- Si(111) with one H on every top Si atom after H→Cl exchange of 0.9 per nm², removal of one surface atom as SiCl(g), 1.15 nm² supercell: r²SCAN+rVV10 (remark: not checked against measurements; an upper bound) E_removal (easiest site found, any ligands from the surface) 6.39 eV